Computed values

formula & symmetry & case & functional & remark & result \\
\hline
orthorhombic YAlO3 & - & substitutional Co on the Al site, substituted fraction x = 1/8 & PBEsol & doubtful: two programs disagree under PBEsol & calculated largest gap near EF 2.280 eV; calculated energy of the lowest unoccupied state relative to the highest occupied state 0.128 eV \\
TaWMo2 & P4/mmm & neutral Mo-site vacancy, calculated in a cell of 32 atoms & PBEsol & - & density of states N(E) averaged over approximately EF ± 0.4 eV 0.586 states/eV per atom \\
La3Y5S8 & R-3m & - & OFR2 & - & density of states N(E) averaged over approximately EF ± 0.4 eV 0.509 states/eV per atom \\
HfPd5Cu2 & C2/m & neutral Hf-site vacancy, 32-atom cell, μi = μi(pure element) & PBEsol & - & E_f 5.3 eV \\